DFT results

At the r2SCAN meta-GGA level, Pt3Ti on amorphous Al2O3 (remark: a learned potential made the glass; this method failed a lab check: effective work function on HfO₂) shows an effective metal work function of 4.88 eV.
At the r2SCAN meta-GGA level, Pt3Ta on amorphous HfO2 (remark: a learned potential made the glass; this method failed a lab check: effective work function on HfO₂) shows an effective metal work function of 4.53 eV.
At the r2SCAN meta-GGA level, a NbZr electrode on a-SiO₂ (remark: a learned potential made the glass) shows an effective metal work function of 3.80 eV, a vacuum WF of the gate electrode with the dielectric removed of 3.41 eV and an unrelaxed W_sep of 2.93 J m-2.
According to r2SCAN meta-GGA, an In₃Ru electrode on a-ZrO₂ (remark: a learned potential made the glass; this method failed a lab check: effective work function on HfO₂) has an effective metal work function of 3.96 eV.
At the r2SCAN meta-GGA level, a Ta₃Sn electrode on a-HfO₂ (remark: a learned potential made the glass; this method failed a lab check: effective work function on HfO₂) shows an effective metal work function of 4.13 eV.
According to r2SCAN meta-GGA, BiRe on amorphous ZrO2 (remark: a learned potential made the glass; this method failed a lab check: effective work function on HfO₂) has an effective metal work function of 4.29 eV.
At the r2SCAN meta-GGA level, a BiCd electrode on a-SiO₂ (remark: a learned potential made the glass) shows an effective metal work function of 4.04 eV, a vacuum WF of the gate electrode with the dielectric removed of 4.13 eV and an unrelaxed W_sep of 0.045 J m-2.
At the r2SCAN meta-GGA level, a V₃Zr electrode on a-ZrO₂ (remark: a learned potential made the glass; this method failed a lab check: effective work function on HfO₂) shows an effective metal work function of 3.79 eV.
At the r2SCAN meta-GGA level, a RhSb electrode on a-HfO₂ (remark: a learned potential made the glass; this method failed a lab check: effective work function on HfO₂) shows an effective metal work function of 4.76 eV.
According to r2SCAN meta-GGA, an Ir₃Ga electrode on a-HfO₂ (remark: a learned potential made the glass; this method failed a lab check: effective work function on HfO₂) has an effective metal work function of 4.55 eV.
According to r2SCAN meta-GGA, a Hf₃Nb electrode on a-ZrO₂ (remark: a learned potential made the glass; this method failed a lab check: effective work function on HfO₂) has an effective metal work function of 3.69 eV.
According to r2SCAN meta-GGA, a Nb₃Ru electrode on a-Al₂O₃ (remark: a learned potential made the glass; this method failed a lab check: effective work function on HfO₂) has an effective metal work function of 3.77 eV.
According to r2SCAN meta-GGA, a PbRe electrode on a-ZrO₂ (remark: a learned potential made the glass; this method failed a lab check: effective work function on HfO₂) has an effective metal work function of 4.21 eV.
At the r2SCAN meta-GGA level, AuBa on amorphous HfO2 (remark: a learned potential made the glass; this method failed a lab check: effective work function on HfO₂) shows an effective metal work function of 3.28 eV.
At the r2SCAN meta-GGA level, a Co₃Fe electrode on a-ZrO₂ (remark: a learned potential made the glass; this method failed a lab check: effective work function on HfO₂) shows an effective metal work function of 4.29 eV.
According to r2SCAN meta-GGA, a Mn₃W electrode on a-Al₂O₃ (remark: a learned potential made the glass; this method failed a lab check: effective work function on HfO₂) has an effective metal work function of 4.18 eV.